DFT results

Q: What does r2SCAN give for Sc2MoN4 in P63mc?
A: The net magnetic moment is 0.00 μB per atom.

Q: What does r2SCAN+U+rVV10 give for CoSnO₄ in R3̄m (remark: the magnetic order is undecided)?
A: The net magnetic moment is 0.17 μB per atom.

Task: estimate the r2SCAN+rVV10 result for PmP₂O₆Br in P2₁/c (remark: 4f moments left out).
Answer: net magnetic moment 0.00 μB per atom

Q: What does r2SCAN+rVV10 give for ZnGa(CN₂)N in P3m1?
A: The net magnetic moment is 0.00 μB per atom.